Computed values

formula  system  theory  remark  reaction Gibbs energy at 25 °C and 1 bar partial pressure of each gas [eV]  reaction Gibbs energy at 400 °C and 1 bar partial pressure of each gas [eV]  reaction Gibbs energy at 900 °C and 1 bar partial pressure of each gas [eV]
LaAlO₃ (amorphous)  reaction Al-O + HF → Al-F + H-O of one molecule with one Al-O bond, one bond selected for low product energy, r = 1.76 Å, CN(attacked Al) = 4 O, CN(leaving O) = 2 Al + 1 La, angles to the bond at the leaving atom 95° and 121°  r²SCAN+rVV10  this method missed its lab check on reaction energies; a learned potential made the glass; other bonds change too; the search is unsure in glasses with a metal; the molecule falls apart with no barrier; the attacked bond doesn't fully break  -1.65  -1.07  -0.31
a-SiOCN containing 11 at.% H (Si₄₀O₄₀N₁₈C₁₀H₁₄ cell)  reaction Si-C + HBr → Si-Br + H-C of one molecule with one Si-C bond, local environment of one typical 1.86 Å bond: 2 O, 1 N and 1 C around the attacked Si, 2 H and 2 Si around the departing C, with angles of 109°, 110° and 112° to the bond at the latter  r²SCAN+rVV10  this method missed its lab check on reaction energies; the glass is a bond-switching model  0.53  1.10  1.84
GeSe₂ (amorphous)  reaction Ge-Se + HBr → Ge-Br + H-Se of one molecule with one Ge-Se bond, for one representative 2.36 Å Ge–Se bond, attacked Ge coordinated by 4 Se, leaving Se by 2 Ge, Ge–Se–Ge angle 102°  r²SCAN+rVV10  this method missed its lab check on reaction energies; a learned potential made the glass  0.82  1.36  2.05
amorphous InGaZnO4  reaction Ga-O + CH3OH → Ga-OCH3 + H-O of one molecule with one Ga-O bond, at one 1.91 Å bond picked for a low transition state, with the attacked Ga bonded to 5 O, and the leaving O to 2 Ga and 1 In at angles of 104° and 105° to the bond  r²SCAN+rVV10  this method missed its lab check on reaction energies; a learned potential made the glass; other bonds change too; the search is unsure in glasses with a metal  1.15  1.92  2.91
low-density a-SiO₂  reaction Si-O + HCl → Si-Cl + H-O of one molecule with one Si-O bond, one bond selected for low ETS, r = 1.62 Å, CN(attacked Si) = 4 O, CN(leaving O) = 2 Si, θ(Si–O–Si) = 129°  r²SCAN+rVV10  this method missed its lab check on reaction energies; the glass is a bond-switching model; the attacked bond doesn't fully break  1.03  1.60  2.33
La₂Si₂O₇ (amorphous)  reaction La-O + H2 → La-H + H-O of one molecule with one La-O bond, reaction at one typical 2.53 Å bond, where the attacked La has 8 O ligands and the departing O binds 4 La at 93°, 103° and 111° to that bond  r²SCAN+rVV10  this method missed its lab check on reaction energies; a learned potential made the glass; other bonds change too; the search is unsure in glasses with a metal; counted from a lower form of the glass  2.29  2.79  3.47
Y₂Si₂O₇ (amorphous)  reaction Y-O + NH3 → Y-NH2 + H-O of one molecule with one Y-O bond, reaction at one typical 2.3 Å bond, where the attacked Y has 7 O ligands and the departing O binds 4 Y at 98°, 105° and 125° to that bond  r²SCAN+rVV10  this method missed its lab check on reaction energies; a learned potential made the glass; other bonds change too; the search is unsure in glasses with a metal; the attacked bond doesn't fully break  1.37  2.01  2.82
Hf₂Si₂O₅N₂ (amorphous)  reaction Si-N + HBr → Si-Br + H-N of one molecule with one Si-N bond, at one 1.75 Å bond picked for a low transition state and as typical, with the attacked Si bonded to 2 O and 2 N, and the leaving N to 3 Si at angles of 110° and 120° to the bond  r²SCAN+rVV10  this method missed its lab check on reaction energies; a learned potential made the glass; other bonds change too; the search is unsure in glasses with a metal; the attacked bond doesn't fully break  1.55  2.18  2.98
amorphous Zn2SiO4  reaction Zn-O + HCl → Zn-Cl + H-O of one molecule with one Zn-O bond, at one 1.92 Å bond picked for a low transition state and for a low product, with the attacked Zn bonded to 4 O, and the leaving O to 1 Si and 2 Zn at angles of 94° and 153° to the bond  r²SCAN+rVV10  this method missed its lab check on reaction energies; a learned potential made the glass; other bonds change too; the search is unsure in glasses with a metal; the molecule splits at another bond first; the attacked bond doesn't fully break; counted from a lower form of the glass  -1.60  -1.00  -0.22
GeSe (amorphous)  reaction Ge-Se + HF → Ge-F + H-Se of one molecule with one Ge-Se bond, one representative reaction site, 2.4 Å bond, target Ge linked to 2 Se and 2 Ge, leaving-group Se linked to 2 Ge at 96° to that bond  r²SCAN+rVV10  this method missed its lab check on reaction energies; a learned potential made the glass; the attacked bond doesn't fully break  0.97  1.52  2.21
borophosphosilicate glass (BPSG) with 3 B and 2 P atoms per 14 Si atoms (Si₂₈B₆P₄O₇₅ cell)  reaction P-O + HBr → P-Br + H-O of one molecule with one P-O bond, at one 1.56 Å bond selected for a low transition-state energy, attacked P coordinated by 4 O, leaving O by 1 B and 1 P, P–O–B angle 110°  r²SCAN+rVV10  this method missed its lab check on reaction energies; the glass is a bond-switching model; other bonds change too; includes a lasting rearrangement of the glass  1.12  1.70  2.43
MgAl₂O₄ (amorphous)  reaction Al-O + HF → Al-F + H-O of one molecule with one Al-O bond, for cleavage of one typical 1.73 Å bond between the Al under attack (bound to 4 O) and the departing O (bound to 2 Al and 2 Mg, at 118°, 127° and 130° to that bond)  r²SCAN+rVV10  this method missed its lab check on reaction energies; a learned potential made the glass; other bonds change too; the search is unsure in glasses with a metal; the molecule falls apart with no barrier; the attacked bond doesn't fully break  -0.04  0.54  1.30